1. scandium carbide Sc$_{3}$C$_{4}$ (space group C2/m): r²SCAN formation energy from the elements -0.55 eV per atom
2. CaY2S4 (space group Cmmm): r2SCAN+rVV10 formation energy from the elements -2.31 eV per atom
3. aluminum iridium oxide Al$_{2}$IrO$_{6}$ (space group P$\bar{3}$1c): r²SCAN formation energy from the elements -2.05 eV per atom
4. MgGa2GeO6 (space group P21/c): r²SCAN formation energy from the elements -2.19 eV per atom
5. Bi5Sn3Tb (space group P3m1): r2SCAN+rVV10 formation energy from the elements -0.23 eV per atom
6. chromium nickel carbide CrNiC (space group Pnma): r²SCAN formation energy from the elements 0.09 eV per atom
7. Na$_{2}$SrSn intermetallic (space group Pmmn): r²SCAN formation energy from the elements -0.42 eV per atom
8. BaPdAl2O5 (space group Pc): r²SCAN formation energy from the elements -2.65 eV per atom
9. lanthanum praseodymium aluminum oxide LaPrAl$_{2}$O$_{6}$ (space group I$\bar{4}$2m): r²SCAN formation energy from the elements -3.58 eV per atom
10. Pd5C3Bi (space group Amm2): r²SCAN formation energy from the elements 0.71 eV per atom
11. Pt2TeSe4 (space group P21/m): r2SCAN+rVV10 formation energy from the elements -0.33 eV per atom
12. NbVSiO$_{5}$ (space group C2/c): r2SCAN+U formation energy from the elements -2.76 eV per atom
13. HfSbPS6 (space group P-1): r2SCAN+rVV10 formation energy from the elements -0.77 eV per atom
14. zirconium cadmium boride Zr$_{3}$Cd$_{2}$B$_{4}$ (space group R3m): r²SCAN formation energy from the elements -0.74 eV per atom
15. KGe$_{3}$N$_{3}$ (space group P2$_{1}$/c): r²SCAN formation energy from the elements -0.14 eV per atom
16. scandium gallium boride Sc$_{2}$GaB$_{2}$ (space group P4/mbm): r²SCAN formation energy from the elements -0.59 eV per atom